## Zr2TiNS2 (P63/mmc)
r2SCAN results
E_form: -1.77 eV atom⁻¹

## CuPbTlO2 (#2)
r2SCAN+rVV10 results
shear modulus: 11 GPa
E-modulus: 28 GPa